At the EAM (force field) level, TiWCo9Cu in R3m shows a shear modulus (Hill average) of 24.29 GPa, a Young's modulus (Hill average) of 69.45 GPa, an elastic constant C11 of 200.6 GPa, an elastic constant C12 of 188.5 GPa, an elastic constant C13 of 100.5 GPa and an elastic constant C33 of 299.6 GPa.

According to MACE-MPA-0 (machine-learned potential), CeLi₃Sb₂ in P-3m1 (+1.2% shear strain between [11-20] and [1-100]) has an energy relative to the unstrained cell of 0.338 meV/atom and a shear stress of 0.406 GPa.

According to r²SCAN, NiScO₃ in R3c has an elastic constant C13 of 130.6 GPa, an elastic constant C33 of 209.4 GPa, an elastic constant C44 of 81.71 GPa, a largest spin moment on one atom of 0.950 μB, a Poisson's ratio (Hill average) of 0.329 and a longitudinal speed of sound in a polycrystal of 7.505 km/s.

According to PBEsol, hexagonal close-packed titanium (+1% biaxial strain in the (11-20) plane, other dimensions held) has a density of states within about 0.2 eV of the Fermi level of 1.161 states/eV per atom, a mean Fermi velocity of 2.514 10⁵ m/s, an energy relative to the unstrained cell of 1.945 meV/atom and a mean in-plane stress, positive in tension of 2.608 GPa.

According to r2SCAN+D3(BJ)-ATM, C₁₂H₈O₄S₄ in C222₁ has a theoretical band gap of 1.63 eV.

According to PBEsol+DMFT, Ga₃Co₄V in Cmcm has a largest lasting moment of a d shell in the paramagnet of 0.351 μB, a largest instantaneous moment of a d shell of 1.799 μB and a mass enhancement of the quasiparticles of 1.637.

At the mBEEF level, HfTiMoPd in P4mm shows a density of states within about 0.2 eV of the Fermi level of 0.620 states/eV per atom and a mean Fermi velocity of 3.816 10⁵ m/s.

At the SevenNet-0 (machine-learned potential) level, FeMoTi in Imma shows a volume of 14.6 Å³/atom.

At the CHGNet 0.3.0 (machine-learned potential) level, PdNiPt₁₀ in Cm shows a volume of 15.3 Å³/atom.

According to PBEsol, Pt₅V₃ in P4/mmm has a bulk modulus of 268 GPa.

According to GAM, In2Si2O7 in Fd-3m (-1% biaxial strain in the (001) plane) has a theoretical band gap of 2.07 eV.

At the LDA level, C32H22O2 in P21/c (at 2 GPa) shows a theoretical band gap of 1.52 eV.